DFT results

HSE06 with spin–orbit coupling run on BaGe7P12 (space group R-3, #148) finished: number density of carriers of each sign without doping at 900 K = 1.4e+16 cm⁻³